Au3Cd (Pm-3m)
functional: Meep, on r2SCAN
contrast of the mask's dense lines: 97.8 %
mask's difference in best focus between two pitches: 6.9 nm

La2GaAs (Cmcm)
functional: r²SCAN
phonon-limited resistivity at 300 K along the best direction: 54.44 μΩ cm